Computed values

Q: What does r²SCAN give for a (321) slab of beta-Be?
A: The E<sub>surf</sub> is 1.3 J m⁻².
Experiment gives Be (hcp, P63/mmc) a mean surface energy of 1 J/m².

Q: What does r2SCAN+rVV10 give for a (0001) slab of CaGaSiH (P3m1) (remark: may be polar)?
A: The E<sub>surf</sub> is 0.8 J m⁻².

Task: estimate the r2SCAN+rVV10 result for a (111) slab of CaPb<sub>3</sub> (Pm-3m).
Answer: E<sub>surf</sub> 0.6 J m⁻²

Task: estimate the optB86b-vdW result for the (11-2) surface of BiICl2 (C2/m).
Answer: E<sub>surf</sub> 0.2 J m⁻²

Task: estimate the r²SCAN result for the TbNi2Si2(112) surface (No. 139) (no spin).
Answer: E<sub>surf</sub> 1.8 J m⁻²

Q: What does r²SCAN give for a (0001) slab of Ca<sub>2</sub>Ir<sub>2</sub>I (P-6m2) (another termination)?
A: The E<sub>surf</sub> is 0.6 J m⁻².

Task: estimate the PBE result for a (100) slab of pyrite-type NiS<sub>2</sub> (Pa-3) (spin polarization neglected).
Answer: E<sub>surf</sub> 0.2 J m⁻²

Task: estimate the r2SCAN+rVV10 result for the (21-30) surface of LaTa3B2 (P6/mmm).
Answer: E<sub>surf</sub> 2.4 J m⁻²

Task: estimate the r²SCAN result for a (112) slab of LaIr<sub>2</sub>B<sub>2</sub>C (I4/mmm).
Answer: E<sub>surf</sub> 1.6 J m⁻²

Q: What does r²SCAN give for a (10-17) slab of RaPaN<sub>2</sub> (R-3m)?
A: The E<sub>surf</sub> is 0.6 J m⁻².

Q: What does PBE give for the (331) surface of rock-salt HgO (Fm-3m) (another cut) (remark: perhaps lowered by a distortion)?
A: The E<sub>surf</sub> is 0.1 J m⁻².

Q: What does r²SCAN give for the (11-22) surface of RuB2S3 (P6322)?
A: The E<sub>surf</sub> is 0.7 J m⁻².